Computed values

crystal	symmetry	functional	volume per atom [Å³/atom]
TaIr2Ag	Fm-3m	PET-OMat-S (machine-learned potential)	16